First-principles data

* CsHO [Pnma], (100) face, 8.8 Å thick: HSE06 E_vac − E_CBM 0.63 eV